First-principles data

TASK run on P on Si's site with added H near the interface of nitrided SiO2 on the polar faces of 4H-SiC, 0.7 Å from interface 1 into the 4H-SiC, Si-face (0001) 4H-SiC in contact with nitrided SiO2 (remark: one site in one model; one charge is only metastable; its depth differs with its charge; the same calculation in HSE06 missed its lab check) finished: +1/0 CTL referenced to the 4H-SiC VBM = -0.42 eV